Simulation summary

Q: What does HSE06 hybrid DFT give for the vacancy-B pair (V_O–B_Si) in low quartz (silica)?
A: The complex binding energy (positive = bound) for (B_Si–V_O)^{•} from B_Si′ + V_O^{••} is 4.79 eV, the complex binding energy (positive = bound) for (B_Si–V_O)^{×} from B_Si^{×} + V_O^{×} is 3.18 eV and the complex binding energy (positive = bound) for (B_Si–V_O)′ from B_Si′ + V_O^{×} is -0.16 eV.

Task: estimate the r2SCAN meta-GGA result for the Fe-Ca pair (Fe_Ga–Ca_Ga) in β-gallium oxide.
Answer: complex binding energy (positive = bound) for (Ca_Ga–Fe_Ga)^{•} from Ca_Ga^{×} + Fe_Ga^{•} 0.96 eV, complex binding energy (positive = bound) for (Ca_Ga–Fe_Ga)^{×} from Ca_Ga^{×} + Fe_Ga^{×} 1.01 eV and complex binding energy (positive = bound) for (Ca_Ga–Fe_Ga)′ from Ca_Ga′ + Fe_Ga^{×} 0.09 eV

Task: estimate the PBE0 result for the Y-Ti pair (Y_Hf–Ti_Hf) in monoclinic ordered Hf0.5Zr0.5O2 (#7) (ordered alloy).
Answer: complex binding energy (positive = bound) for (Ti_Hf–Y_Hf)^{×} from Ti_Hf^{×} + Y_Hf^{×} 0.27 eV, complex binding energy (positive = bound) for (Ti_Hf–Y_Hf)′ from Ti_Hf^{×} + Y_Hf′ 0.14 eV, complex binding energy (positive = bound) for (Ti_Hf–Y_Hf)′′ from Ti_Hf′ + Y_Hf′ -0.11 eV and complex binding energy (positive = bound) for (Ti_Hf–Y_Hf)′′′ from Ti_Hf′′ + Y_Hf′ -0.29 eV

Q: What does PBE0 give for Si on Hf's site next to W on Hf's site in monoclinic HfO2 (P21/c) (remark: some electrons of Si_Hf–W_Hf(-3) may be the host's own; some electrons of Si_Hf(-2) may be the host's own)?
A: The complex binding energy (positive = bound) for (Si_Hf–W_Hf)′′′ from Si_Hf′′ + W_Hf′ is -0.48 eV.